| formula | space group | system | theory | remark | result |
|---|---|---|---|---|---|
| WSe₂ | - | W PKA, 2H, bonded to 6 Se, 150 atoms at 0 K, r2SCAN+rVV10 lattice, kick [-1 0.52 0.48 0.11], 36° off bond, 0.9 Å impact parameter with the W atom 3.2 Å ahead, one run after a 51.4 eV kick | r2SCAN molecular dynamics | - | primary knock-on atom (PKA) kinetic energy E_k at a simulation time of 9.07 fs 46.56 eV; primary knock-on atom (PKA) kinetic energy E_k at a simulation time of 12.32 fs 42.72 eV; primary knock-on atom (PKA) kinetic energy E_k at a simulation time of 19.32 fs 33.71 eV; primary knock-on atom (PKA) kinetic energy E_k at a simulation time of 27.46 fs 21.01 eV; primary knock-on atom (PKA) kinetic energy E_k at a simulation time of 43.53 fs 6.63 eV; primary knock-on atom (PKA) kinetic energy E_k at a simulation time of 62.25 fs 3.22 eV |
| a free-standing (110) film of 6 cation layers cut from tetragonal (P42/nmc) ZrO2 | - | indexed on a 3.6 × 3.6 × 5.2 Å cell, with 1 × (O replaced by 2 Cl) on each face per 26 Å² cell | one-shot HSE06 on r2SCAN+rVV10 orbitals and geometries | not checked against measurements; the bare film is only metastable; it may have no barrier to the lower form; only metastable | surface reaction energy for HCl on the bare film, per O swapped for 2 Cl with H₂O eliminated (negative if downhill) -1.233 eV; ionisation energy minus that of the adsorbate-free film (taken from the bulk valence band edge, mean of both sides) 0.91 eV |
| amorphous oxide of In and Zn in the atomic ratio 5:1 | - | In atom (bonded to 5 O; to 6 O without the defect; 2.41 Å from the defect) at an O vacancy (charge +2; the missing O was bonded to 4 In; nearest metals In at 2.2 Å, In at 2.2 Å, In at 2.4 Å, In at 2.4 Å and In at 3.0 Å) | r2SCAN | such values missed their lab check, which had only other elements; a learned potential made the glass | quadrupole coupling constant C_Q of ¹¹⁵In 216 MHz; asymmetry parameter of the nuclear quadrupole interaction 0.34 |
| a single Co adatom on Ta(100) | - | - | RPBE | the same calculation in r2SCAN+rVV10 missed its lab check on barriers | minimum activation energy for surface diffusion by hopping 1.297 eV |
| amorphous In-Ga-Zn oxide (In:Ga:Zn = 2:3:1) | - | O atom (bonded to 1 In and 2 Ga; 2.80 Å from the defect) at an O vacancy holding two H (charge 0; as two H on metals; the missing O was bonded to 2 In and 1 Ga; nearest metals Ga at 1.8 Å, In at 2.1 Å, In at 2.5 Å, Ga at 3.0 Å and Zn at 3.0 Å) | LAK on r2SCAN geometries | such values missed their lab check; a learned potential made the glass | ¹⁷O QCC (C_Q) 5.42 MHz |
| elementary step SiH₃CH₃* → SiH₂CH₃* + H* on RuSi(110) (CsCl structure, Ru/Si termination) precovered with 7.2 Cl nm⁻² | - | in-plane cell area 0.97 nm² | optB88-vdW//rev-vdW-DF2 | the same calculation in rev-vdW-DF2 missed its lab check on clean surfaces' barriers; the surface itself rearranges; the layer rearranges into a higher form than its reference, and a lower one may exist | reverse barrier referenced to the products adsorbed separately 0.35 eV; transition-state energy relative to the gas-phase reactant -0.42 eV; transition-state destabilisation relative to the clean surface, both energies referenced to the gas (positive = less stable) 0.68 eV |
| pristine Rh(111) | - | ordered monolayer of the alcohol C12H26O (R-OH → RO* + ½ H2, R = dodecyl), 2-molecule cell, 4.6 molecules/nm² | rev-vdW-DF2 | this kind of calculation missed its lab check; such changes were mostly too negative | coating-induced work function change -1.84 eV |
| monoclinic HfO₂ | P2₁/c | complex of C substituting for O and Ti substituting for Hf, charge -1, spin 1/2, on the O site with 4 Hf at a mean 2.20 Å, about C1 symmetry, nucleus: Ti with 6 O at 1.93 to 2.36 Å and 1 C at 1.98 Å, part of the defect, 1.98 Å from the atom with the most spin | HSE06 | transition-metal guests' couplings missed their lab check; this charge is never the stable one; much of the isotropic part may be the PAW potential's error; the orbital term is left out, and may be large | ⁴⁷Ti principal hyperfine coupling constant (smallest in magnitude) 0.30 MHz; intermediate-magnitude principal value of the ⁴⁷Ti hyperfine tensor 1.90 MHz; ⁴⁷Ti hyperfine matrix eigenvalue with the largest absolute value 2.51 MHz; core contribution to A_iso(⁴⁷Ti) -2.35 MHz |
| splitting of surface-bound CH₃CH₂I into surface-bound CH₃CHI and H on the iridium (111) surface already carrying 1.9 ethylcyclopentadienyl ligands per square nanometer | - | in-plane cell area 1.61 nm² | optB88-vdW//rev-vdW-DF2 | the same calculation in rev-vdW-DF2 missed its lab check on clean surfaces' barriers; a reactant or product has no intact minimum; the clean surface's cell may differ in width | transition-state destabilisation relative to the clean surface, both energies referenced to the gas (positive = less stable) 0.41 eV |
| single Nb atom adsorbed on bare Si(100) in the p(2×2) asymmetric-dimer reconstruction | - | - | rev-vdW-DF2 | the same calculation in r2SCAN+rVV10 missed its lab check on metal adatoms | energy of adsorption from the free atom (negative for stable adsorption) -6.168 eV |
| Si–Si bond scission in SiH(SiH₃)(OH)-SiH₃ (Si cluster model) by aqueous F⁻ in the presence of NH₄⁺ | - | 3 extra explicit H2O, [preassociated etchant] = 1 M, associative mechanism | ωB97M-V/SMD//B3LYP-D4 | this method missed its lab check | Gibbs free energy of the reactant complex relative to the separated reactants at 25 °C 17.5 kJ mol⁻¹; activation free energy from the separated reactants to the first transition state (Si–F bond formation) at 25 °C 38.1 kJ mol⁻¹; relative free energy ΔG of the adduct IM1 at 25 °C (separated reactants taken as zero) 26.9 kJ mol⁻¹; G(TS2) − G(separated reactants) for the Si–Si bond-breaking step at 25 °C 59.5 kJ mol⁻¹; Gibbs free energy of the second intermediate (bond cleaved, new group on the central atom) relative to the separated reactants at 25 °C 47.8 kJ mol⁻¹; ΔG(TS3, H transfer) vs. separated reactants at 25 °C 47.8 kJ mol⁻¹ |
| amorphous oxide of In and Zn in the atomic ratio 1:3 | - | O atom (bonded to 1 In and 3 Zn; 3.08 Å from the defect) at an O vacancy with one H 2.5 Å away (charge -1; as H on metal; the missing O was bonded to 1 In and 3 Zn; the metals nearest to the vacant site are Zn at 1.5 Å, Zn at 1.7 Å, In at 2.1 Å, Zn at 2.1 Å and Zn at 3.1 Å) | LAK on r2SCAN geometries | such values missed their lab check; a learned potential made the glass; it may ionize in a larger cell; metals trap two of the electrons, and in HSE06 such forms are almost never as stable as charge +1 | ¹⁷O QCC (C_Q) -1.87 MHz |
| interstitial phosphorus just below the Al/Ni-terminated (110) surface of NiAl | - | P areal density 1.4 nm⁻², energetically preferred site between 2.15 and 4.3 Å deep | BEEF-vdW on rescaled rev-vdW-DF2 geometries | the same calculation in rev-vdW-DF2 missed its lab check on pure metals; a host atom moved far off its site; metastable, as a structure with a displaced host atom lies lower | E_abs(P) vs. PH₃(g) − 3/2 H₂(g) (exothermic if < 0) 2.88 eV; ΔE vs. P(ads) 3.77 eV |
| alpha-cristobalite SiO₂ (101) surface carrying 4.9 × 10¹⁴ single silanols/cm² | - | band of the bend of OH bonded to Si (mixed with the Si-O stretch of OH bonded to Si; motion of the slab's own bonds; the 2nd highest in wavenumber of 3 such; one mode per cell) at the reacting site after the step Ge-O-H* + HfCl4 → Ge-O-HfCl3* + HCl (earlier: GeCl4 binds at O-H and loses Cl as HCl, then H2O replaces the grafted group's Cl with OH, releasing HCl (three times)), in-plane cell area of 1.6 nm² | PBEsol | not checked against measurements; the product may have lower forms | absolute IR intensity A per cell (E-field perpendicular to the surface) 0.1 km/mol |
| AlN | - | Sr substituting for Al, spin-polarized, total moment 3 μB at charge state +2 and 2 μB at charge state +1, not the lowest-energy structure but a metastable one at charge state +1 | r2SCAN | the spin is unsure; one charge would lose its carrier to a band; such energies were too low in their lab check | vertical transition energy for radiative electron capture, initial charge state +2 4.70 eV; E_opt (vertical), hole photoionization to the valence band from charge +2 0.21 eV |
| the gas-phase dissociation ZrCl3(NiPr2)⁺ → ZrCl2(NiPr2)⁺ (rearranged) + Cl | - | - | ωB97M-V//ωB97X-D3(BJ) | not checked against measurements | fragmentation energy at 0 K 3.13 eV |
| non-crystalline silicon oxycarbide containing 9 atom % C but no H (simulation cell Si₄₂C₁₀O₆₄) | - | reaction Si-O + HBr → Si-Br + H-O of one molecule with one Si-O bond, at one Si–O–Si linkage of 133°, 1.67 Å breaking bond selected for a low-energy final state, target Si bonded to 4 O, leaving O to 2 Si | r2SCAN on r2SCAN+rVV10 geometries | barely checked against measurements; the glass is a bond-switching model; probably about 0.2 eV too low, to judge by coupled cluster on molecules | transition-state energy relative to the gas-phase molecule and pristine glass 0.53 eV; ΔE‡ relative to the molecule's lowest minimum beside the bond 0.79 eV |
| β-Ga₂O₃ | - | complex of Ca substituting for Ga and a Ga self-interstitial, defect charge +2, Ga sites with CN = 4 (host Ga–O 1.84–1.87 Å) and CN = 6 (host Ga–O 1.94–2.07 Å) | r2SCAN | such values missed their lab check, which had only other elements | Ga 2p initial-state CLS (binding-energy scale, perfect-crystal reference) of one atom at a distance of 1.1 Å from the defect centre 1.40 eV; Ga 2p initial-state CLS (binding-energy scale, perfect-crystal reference) of one atom at a distance of 2.0 Å from the defect centre 1.20 eV; Ga 2p initial-state CLS (binding-energy scale, perfect-crystal reference) of one atom at a distance of 4.2 Å from the defect centre 1.20 eV |
| amorphous mixed oxide of indium, gallium and zinc in the atomic proportions 5:1:3 | - | O atom (bonded to 2 In and 2 Zn; 4.00 Å from the defect) at interstitial H (charge -1; as H on metal; nearest metals In at 1.8 Å, In at 2.0 Å, Zn at 2.5 Å, Zn at 2.7 Å and In at 2.9 Å) | r2SCAN | such values missed their lab check; a learned potential made the glass; usually not the lowest form at this charge | ¹⁷O QCC (C_Q) 3.46 MHz; asymmetry parameter of the nuclear quadrupole interaction 0.09 |
| MgAl₂O₄ (amorphous) | - | one Ne atom, at one cell's bottleneck, in a ring of 4 Al, 1 Mg and 5 O atoms, centred 1.38 Å from the nearest atom of the undisturbed glass, closest contact Ne to O 2.18 Å, at the transition state | r2SCAN+rVV10 | a learned potential made the glass; bonds of the glass change | net atomic charge on Ne (Bader) -0.08 e; maximum displacement d_max of any glass atom 0.83 Å; E_strain (glass) 1.29 eV |
| amorphous mixed oxide of indium, gallium and zinc in the atomic proportions 3:2:1 | - | O atom (neighbours Ga at 1.81 Å (which has 4 O), Zn at 1.92 Å (4 O), In at 2.07 Å (5 O)), defect-free quenched configuration #2, spectral broadening 1 eV, measured ZnO peak used as the energy calibration standard | r2SCAN with a full core hole | such values missed their lab check; a learned potential made the glass | leading-edge position of the O K-edge XAS at σ_abs = 0.25 Mb 532.16 eV; center of gravity of the O K-edge absorption from 528 to 548 eV 538.90 eV; position of the 1st of 3 absorption peaks at the O K edge 534.9 eV; position of the 2nd of 3 oxygen K-edge absorption peaks 537.8 eV; oxygen K-edge NEXAFS peak position (3rd peak out of 3) 546.7 eV |
| AlH(CH₃)₂* dissociation to Al(CH₃)₂* + H* over Al-precovered, Al-terminated RuAl(100) (14.9 adatoms/nm²) | - | in-plane cell area 1.07 nm² | harmonic transition-state theory on optB88-vdW//rev-vdW-DF2 | the same calculation in rev-vdW-DF2 missed its lab check on clean surfaces' barriers; the barrier may be too high, as the path starts above the reactants' lowest state; the layer is metastable | log10 k_f(200 °C) in s⁻¹ 8.7; log10 k_f(300 °C) in s⁻¹ 9.4; log10 k_f(400 °C) in s⁻¹ 9.8; 300 °C reverse rate constant per site at unit coverages, log10(k/s⁻¹) 10.0; log10 of the probability of reaction per surface impingement from the gas at 300 °C 0.0 |
| amorphous InGaZnO₄ generated with a cooling rate of 3 K/ps | - | O atom (bonded to 1 In, 2 Ga and 1 Zn; 3.74 Å from the defect) at an O vacancy (charge +2; the missing O was bonded to 3 Ga; nearest metals Ga at 1.6 Å, Ga at 2.1 Å, Ga at 2.7 Å, Ga at 2.7 Å and In at 3.2 Å) | LAK on r2SCAN geometries | such values missed their lab check; a learned potential made the glass; includes a lasting rearrangement of the glass | ¹⁷O QCC (C_Q) -2.93 MHz |
| α-AlF₃(112̄0) | - | ligand transfer F* + Si(CH3)4 → CH3* + SiF(CH3)3, which hands CH3 to a top Al atom (originally bonded to 5 F), surface area of 1.39 nm² per cell | RPBE//r2SCAN+rVV10 | not checked against measurements | E(most strongly bound state found) − E(separated reactants) -0.22 eV; ΔE_reaction, most strongly bound state found to noninteracting products 0.48 eV |
| alpha-Al₂O₃ | R3̄c | complex of Zn substituting for Al and interstitial H, charge -1, spin 1/2, about C3 symmetry, nucleus: Zn with 1 H at 1.77 Å and 6 O at 1.99 to 2.15 Å, part of the defect, 1.77 Å from the atom with the most spin | r2SCAN on HSE06 geometries | this charge is never the stable one; the isotropic part lacks core polarization | isotropic part of the zinc-67 hyperfine coupling -15.1 MHz; b(⁶⁷Zn) (hyperfine convention A∥ = a + 2b) 6.62 MHz |
| bare Ru(0001) surface | - | band of the symmetric Ru-Si stretch of SiH bonded to three Ru (one mode per cell) at the reacting site after the step SiH3* → SiH2* + H* (earlier: SiH4 dissociates at its bond to H), in-plane cell area of 1.0 nm² | r2SCAN+rVV10 | other bonds also changed, which the equation doesn't show; the product may have lower forms | mean length of the bonds involved in the stretch 2.350 Å; Cartesian force constant of the bonded pair projected onto the bond axis 7.1 eV/Å² |
| Mo(NH)(PF₃)* dissociation to MoN(PF₃)* and H* on the Mo/N termination of β-Mo₂N(001) | - | - | harmonic transition-state theory on r2SCAN+rVV10//rev-vdW-DF2 | the same calculation in rev-vdW-DF2 missed its lab check on barriers | log10 k_f(200 °C) in s⁻¹ -0.7; log10 k_f(300 °C) in s⁻¹ 1.7; log10 k_f(400 °C) in s⁻¹ 3.5 |
| 2H polytype of MoSe₂ (P63/mmc) with sulfur replacing 6.25% of the selenium (2.0×10²¹ dopant atoms per cm³) | - | layered bulk, neutral dopants in a periodic supercell, undoped r2SCAN+rVV10 lattice parameters, without SOC | TASK on r2SCAN+rVV10 geometries | the same calculation in HSE06 missed its lab check; other states lie between the host-like edges | calculated change in the gap between the host-like VBM and CBM on doping 0.014 eV |
| pyridine adsorbed on bare anatase TiO2(001) | - | coverage 0.78 × 10¹⁴ cm⁻², molecular state | RPBE-D3//r2SCAN+rVV10 | the real surface's reconstruction is left out; the surface is metastable, as it has a lower form; a bond of the surface opens | adsorption energy E_ads (negative = exothermic) -1.41 eV |
| slab model of the antipolar orthorhombic Pbca ZrO₂ (001) surface (free-standing, 6 cation layers) | - | hkl with respect to a = 10.1 Å, b = 5.3 Å, c = 5.1 Å, bare surfaces, 1 Si on Zr sites per 53 Å² supercell, dopants in the first cation layer | r2SCAN+rVV10 | not checked against measurements | effective coordination number averaged over Si sites 3.9; average bond length d_avg at the Si site 1.632 Å; mean Bader charge q_B of silicon 3.21 e; bond-vector change averaged over bonds far from the dopants 0.02 Å |
| amorphous oxide of In and Ga in the atomic ratio 1:5 | - | Ga atom (bonded to 4 O; to 5 O without the defect; 2.09 Å from the defect) at an O vacancy (charge 0; the missing O was bonded to 3 Ga; nearest metals Ga at 1.4 Å, Ga at 1.7 Å, Ga at 2.1 Å, Ga at 3.1 Å and Ga at 3.6 Å) | LAK on r2SCAN geometries | such values missed their lab check; a learned potential made the glass | C_Q(⁷¹Ga) 39.7 MHz |
| the first intermediate in the aqueous cleavage of the Si-O bond of SiF3-OSiF3 (a cluster model of SiO2) by water (helped by H3PO4) | - | 3 further explicit waters, etchant at 1 mol/L, associative path; at this point: adduct | B3LYP-D4/C-PCM | - | Si–O_LG distance (LG: leaving group) 1.659 Å |